First-principles data

When the hexagonal Au3Mn(0001) surface (P63/mmc) (film 7.0 angstroms in thickness) is calculated with SevenNet-l3i5 (machine-learned potential) (remark: not the ground state), the surface formation energy is 0.64 J/m2.

We ran HISS on the tetragonal ZnRu4Ti5(110) surface (P4/mmm) (film 8.6 angstroms in thickness) and found that its near-Fermi-level density of states (DOS, window half-width ≈ 0.2 eV) is 0.442 states/eV per atom.

We ran r2SCAN+rVV10 on rhombohedral indium(II) selenide and found that its computed largest gap near E_F is 0.778 eV and its computed HOMO-LUMO gap is 0.778 eV. In the lab, InSe (R3m) shows a band gap of 1.25 eV (γ, single crystal, 298 K, PL peak energy, exfoliated multilayer flake about 20 nm thick, photoluminescence).

When hexagonal In3RhIr2Mg3 (P-62m) is calculated with DFT (PBEsol), the enthalpy of formation is -0.29 eV atom⁻¹.

When substitutional Rh (site 2 of 2) in 4H-germanium (1-in-32 replacement) is calculated with DFT (r2SCAN), the unit cell dimension a is 4.007 angstrom, the c-axis lattice parameter is 13.08 angstrom, the mean dopant–neighbour distance over the 4 closest atoms is 2.380 angstrom and the volume change per atom is -0.266 %.

When KNa2Au3AsP (R3m) is calculated with r2SCANh (remark: doubtful), the computed VBM–CBM gap is 0.93 eV.

When a two-dimensional crystal of monoclinic AsSeCl (C2/m) (3 ML) is calculated with PBEsol+D3, the conduction band minimum below the vacuum level is 4.62 eV.

When rhombohedral Co8FeY2Lu (R3m) is calculated with N12, the near-Fermi-level density of states (DOS, window half-width ≈ 0.4 eV) is 1.329 states/eV per atom, the DOS spin polarization near E_F is -53.96 % and the highest spin moment of any atom is 2.405 Bohr magnetons.

When the tetragonal Al2SiTe(110) surface (I-42d) (film 6.3 angstroms in thickness) is calculated with optB88-vdW, the conduction band minimum below the vacuum level is 4.95 eV.

When the trigonal Cu3Ag2Co(11-20) surface (P-3m1) (film 8.0 angstroms in thickness) is calculated with GAM, the work function φ is 4.09 eV.

We ran SCAN+rVV10 on a neutral O vacancy in BaFeTeO6 (P312) (27-atom cell) and found that its total spin magnetic moment of the cell is 14 Bohr magnetons and its highest spin moment of any atom is 4.119 Bohr magnetons.

We ran hybrid DFT (HSE06) on an Y-on-La substitution (next to 6 Te) in rhombohedral La4Te3S (R-3m) (1-in-16 replacement) (remark: doubtful: it includes the strain energy of another functional's geometry) and found that its substitution energy is 0.53 eV.